Computed values

Within HSE06, C6H14N8NiO2 (P21/c) (pressure: 8 GPa) is found to have a calculated direct band gap of 2.777 eV. Sn6Ge5Si (P3m1) (-0.8% isotropic strain within the (0001) plane) was studied in r2SCAN, where its average volume per atom equals 28.3 Å^3/atom. Ru2RhNiAl4 (P4mm) was studied in MACE-MPA-0 (machine-learned potential) (remark: without LO-TO splitting), where its highest optical phonon frequency at Γ equals 353 cm-1. TiPt2S2Se4 (P3m1) (pressure: 0.5 GPa) was studied in rVV10, where its density of states within about 0.2 eV of the Fermi energy equals 0.322 states/eV per atom.